First-principles data

According to DFT-r2SCAN, La3MnAl3Sn2 [P-62m] has a nearest neighbours (Mn–Al) of 2.82 Å, a nearest neighbours (La–Mn) of 3.00 Å and a nearest neighbours (Al–Sn) of 3.04 Å.
According to r²SCAN+rVV10, SrSe3 [Aea2] has a nearest neighbours (Se–Se) of 2.37 Å and a nearest neighbours (Sr–Se) of 3.13 Å.
At the DFT-r2SCAN level, ScFe2B2C [I4/mmm] shows a nearest neighbours (B–C) of 1.47 Å, a nearest neighbours (Fe–B) of 2.13 Å and a nearest neighbours (Sc–C) of 2.36 Å.
According to DFT-r2SCAN, Ba5MgGa2 [I4/mcm] has a nearest neighbours (Ga–Ga) of 2.54 Å, a nearest neighbours (Ba–Ga) of 3.53 Å and a nearest neighbours (Ba–Mg) of 3.87 Å.
At the DFT-r2SCAN level, LaYAlSi [Amm2] shows a nearest neighbours (Al–Si) of 2.55 Å, a nearest neighbours (Y–Si) of 3.11 Å and a nearest neighbours (La–Al) of 3.16 Å.
According to r²SCAN+rVV10, Ag2Br4Cl [C2/m] has a nearest neighbours (Br–Br) of 2.47 Å, a nearest neighbours (Br–Cl) of 2.50 Å, a nearest neighbours (Ag–Br) of 2.52 Å and a nearest neighbours (Ag–Cl) of 2.56 Å.
At the r²SCAN+rVV10 level, ordered RbI0.25Br0.5Cl0.25 [Imma] shows a nearest neighbours (Rb–Br) of 3.37 Å, a nearest neighbours (Rb–Cl) of 3.39 Å and a nearest neighbours (Rb–I) of 3.53 Å.
At the DFT-r2SCAN level, Ba2Pd6ZnSn [C2/m] shows a nearest neighbours (Pd–Zn) of 2.56 Å, a nearest neighbours (Pd–Sn) of 2.62 Å and a nearest neighbours (Ba–Pd) of 3.28 Å.